| Compound | System | Theory | Mean distance to the nearest neighbour [Å] | Height between the outermost atoms [Å] | Distance from a replaced site to the nearest atom of the rest of the film [Å] |
|---|---|---|---|---|---|
| TiPtSi2 | (010) film, about 11 Å thick (on the ordered crystal's own axes), with Ge for the outermost Si | PBEsol | 2.510 | 10.23 | 2.609 |
| NiGe | (001) film, about 9 Å thick, with Al for the outermost Ge | PBEsol | 2.323 | 7.068 | 2.318 |